Simulation summary

HSE06 gives Ba₂SrCaS₄ (P2/m) an energy of formation of -2.26 eV per atom. SOGGA11 predicts that ilmenite-type ZnSnO3 (R-3) has a volume of 11.9 Å³ per atom. HSE06 predicts that Pd3ZnO6 (Cmmm) (-1% uniaxial strain along [010]) has an onset of strong absorption (10 per μm) of 2.691 eV, a reflectance at 589 nm of 28.84 %, a refractive index at 589 nm of 3.292, an extinction coefficient at 589 nm of 0.288, a refractive index at 193 nm of 1.824 and an extinction coefficient at 193 nm of 1.320. GAM predicts that GeBi2Te4 (I-4m2) has a calculated band gap of 0.00 eV. Measurements on GeBi2Te4 (R-3m) find a band gap of 0.2 eV (0 K). HLE17 gives Mg₂ZrPbO₆ (R3) a mean electron mass of 0.77 electron masses. r²SCAN gives Ti₅N₄ (I4/m) an energy of formation of -1.84 eV per atom. LDA predicts that C₅FeO₅ (C2/c) (under 1 GPa pressure) (remark: doubtful) has a hole mass (harmonic mean over directions) of 6.231 m_e. rVV10 predicts that VSn2S6 (R-3) (on the lattice of NbSn2S6) has a density of states within about 0.2 eV of the Fermi level of 0.488 states/eV per atom. PBEsol gives Hf₅Ni₄Ge (P4/mmm) a density of 12.48 g/cm³, a mean distance to the nearest neighbour of 2.716 Å, a lattice constant a of 3.096 Å, a lattice constant c of 16.66 Å and a mean distance from the Ni site to its 8 nearest neighbours of 2.720 Å. HSE06 predicts that Li₂HgGeS₂Se₂ (Fmm2) has a calculated smallest direct gap of 2.147 eV, a shear modulus (Hill average) of 17.99 GPa, a Young's modulus (Hill average) of 46.79 GPa, a Poisson's ratio (Hill average) of 0.300, a longitudinal speed of sound in a polycrystal of 3.699 km/s and a transverse speed of sound in a polycrystal of 1.976 km/s. PBEsol predicts that Nb₃TiSi₂Sn₂ (P3m1) has a density of states within about 0.2 eV of the Fermi level of 0.427 states/eV per atom, a shear modulus (Hill average) of 63.06 GPa, a Young's modulus (Hill average) of 163.2 GPa, an elastic constant C11 of 175.4 GPa, an elastic constant C12 of 97.00 GPa and an elastic constant C13 of 114.4 GPa. LDA predicts that Nb₄CrMoB₄ (P4/m) has a density of states within about 0.2 eV of the Fermi level of 0.331 states/eV per atom.